Calculated properties

With r²SCAN, we obtain for the (100) surface of L12 Fe3Pt (Pm-3m) a surface energy σ of 2.33 J/m2. With r²SCAN, we obtain for the orthorhombic BiLa$_{3}$O$_{4}$Se$_{3}$ (013) surface (Amm2) a surface energy σ of 0.70 J/m2. Calculations on the hexagonal NbTa$_{3}$N$_{4}$ (22-41) surface (P-62m) with r²SCAN yield a surface energy σ of 2.87 J/m2. Calculations on the tetragonal Pt$_{44}$La$_{15}$B$_{16}$ (001) surface (P4/mmm) with r²SCAN yield a surface energy σ of 1.23 J/m2. With r²SCAN, we obtain for the monoclinic PtBeBr$_{6}$ (010) surface (Cm) a surface energy σ of 0.02 J/m2. With r²SCAN, we obtain for the (10-11) surface plane of Al₃PrC₃ (No. 187) (remark: may be polar) a surface energy σ of 1.93 J/m2. Calculations on the (001) surface of Sc2Ge2O7 (P41212) with r²SCAN yield a surface energy σ of 1.22 J/m2. Calculations on the tetragonal SnNi$_{2}$Zr$_{2}$ (201) surface (P4/mbm) (no spin) with r²SCAN yield a surface energy σ of 1.65 J/m2. With r²SCAN, we obtain for the trigonal In$_{2}$Ag$_{3}$Mn (01-12) surface (P-3m1) a surface energy σ of 0.72 J/m2. Calculations on the orthorhombic LuGdO$_{3}$ (021) surface (Pnma) with r²SCAN yield a surface energy σ of 1.46 J/m2. Calculations on the (001) surface of Pb2TiS4 (Pbam) with r²SCAN+rVV10 yield a surface energy σ of 0.41 J/m2. With r²SCAN+rVV10, we obtain for the (22-1) surface of Pb2Te3 (C2/c) a surface energy σ of 0.34 J/m2. Calculations on the tetragonal RhSrGe$_{3}$ (102) surface (P4/nmm) with r²SCAN yield a surface energy σ of 0.45 J/m2. Calculations on the rhombohedral MoAlO$_{3}$ (01-12) surface (R-3) with r²SCAN+U yield a surface energy σ of 1.61 J/m2. With r²SCAN+U, we obtain for the β-molybdenum(VI) oxide (102) surface (P2$_{1}$/c) a surface energy σ of 0.30 J/m2. With r²SCAN, we obtain for the orthorhombic strontium hafnate (100) surface (Pnma) a surface energy σ of 1.43 J/m2.